K2HfBr5I (space group No. 107), in the Tl2HfBr5I lattice / rev-vdW-DF2 / median energy of optical excitations: 7.002 eV
BaSrLaBiO6 (space group No. 8), in the BaSrLaTaO6 lattice / r2SCAN meta-GGA / median energy of optical excitations: 8.283 eV
BTe (space group No. 42) / r2SCAN meta-GGA / median energy of optical excitations: 5.088 eV
ordered YSc0.5Al0.5N2 (space group No. 119) / DFT (PBEsol) / median energy of optical excitations: 4.099 eV
AuZnI3 (space group No. 12), in the InZnI3 lattice / rev-vdW-DF2 (remark: doubtful: a control may not isolate what it is meant to, or may not be quite as described) / median energy of optical excitations: 5.409 eV
anatase titanium(IV) oxide / r2SCAN meta-GGA / median energy of optical excitations: 5.888 eV
AgGaSO (space group No. 1), P1-ordered, unlike-pair fraction 60% / DFT (PBEsol) (remark: doubtful: a label or description may not fit the structure that was computed) / median energy of optical excitations: 5.368 eV / total energy with respect to the I212121-ordered phase: 3.561 meV atom⁻¹
Zn2La3YO8 (space group Amm2) / DFT (PBEsol) / median energy of optical excitations: 7.619 eV
MgSc2SnO6 (space group No. 164) / r2SCAN+D3(BJ) / median energy of optical excitations: 8.451 eV
boron monosulfide (BS) (space group No. 164) / HSE06+BSE / median energy of optical excitations: 6.899 eV
KNbO3 (space group Pm-3m), +1% uniaxial strain along [001], other dimensions held / r2SCAN meta-GGA / median energy of optical excitations: 5.420 eV / strain energy per atom: 1.454 meV atom⁻¹ / σ_uniaxial (tensile > 0): 4.021 GPa
SrVSbO6 (space group No. 2), P-1-ordered, unlike-pair fraction 67% / r2SCAN0 / median energy of optical excitations: 9.212 eV
ordered Cd0.8Zn0.2O (space group No. 160), pressurized to 8 GPa / AK13 / median energy of optical excitations: 6.257 eV
Sb2S3 (space group Fddd) / mBEEF / median energy of optical excitations: 2.509 eV
bismuth orthophosphate (BiPO4) (space group No. 63) / HSE06 hybrid DFT / median energy of optical excitations: 8.947 eV
HfTiGe2O8 (space group I-4) / r2SCAN meta-GGA / median energy of optical excitations: 7.965 eV
Lu2Pb2O7 (space group No. 227) / DFT (PBEsol) / median energy of optical excitations: 6.232 eV
Ca2Si3O8 (space group C2/m), +1% biaxial strain in the (001) plane / TM / median energy of optical excitations: 11.82 eV / strain energy per atom: 1.327 meV atom⁻¹ / average in-plane normal stress (+ tensile, − compressive): 2.299 GPa
TlVF8 (space group No. 38) / G0W0+BSE / median energy of optical excitations: 10.24 eV
CdSnO3 (space group R-3c), -1% biaxial strain in the (0001) plane / r2SCAN meta-GGA / median energy of optical excitations: 8.844 eV / strain energy per atom: 3.107 meV atom⁻¹ / average in-plane normal stress (+ tensile, − compressive): -3.817 GPa
Pb3CdSe4 (space group No. 38) / rev-vdW-DF2 / median energy of optical excitations: 2.552 eV
KTaN2 (space group Fd-3m) / DFT (PBEsol) / median energy of optical excitations: 4.181 eV
ordered K0.5Rb0.5UO3 (space group No. 225), +1% uniaxial deformation along [111] / HSE06 hybrid DFT (remark: doubtful: the result may have an error that comes from the set-up or the analysis) / median energy of optical excitations: 10.37 eV
beta-nickelous oxalate / r2SCANh (remark: doubtful: the result may have an error that comes from the set-up or the analysis) / median energy of optical excitations: 11.24 eV
lutetium sesquisulfide (Lu2S3) (space group No. 70) / DFT (PBEsol) / median energy of optical excitations: 5.424 eV
HgPbS (space group No. 156) / r2SCAN+rVV10 / median energy of optical excitations: 3.006 eV
ordered CuIn0.5Al0.5S0.5Se1.5 (space group No. 1) / TASK / median energy of optical excitations: 6.035 eV
elemental nitrogen (N) (space group No. 205) / mTASK / median energy of optical excitations: 14.54 eV
Li2CuSbS4 (space group No. 7), (001) in-plane biaxial strain of -1% / Hartree-Fock / median energy of optical excitations: 14.15 eV
K3Ag3SbAs (space group No. 160), pressurized to 1.5 GPa / r2SCAN meta-GGA / median energy of optical excitations: 3.165 eV
calcium metaborate (CaB2O4) (space group No. 66) / r2SCAN-L / median energy of optical excitations: 13.37 eV
Pb3Te2Br2 (space group No. 12), (001) in-plane biaxial strain of -0.75% / r2SCAN meta-GGA / median energy of optical excitations: 3.341 eV / strain energy per atom: 0.764 meV atom⁻¹ / average in-plane normal stress (+ tensile, − compressive): -0.399 GPa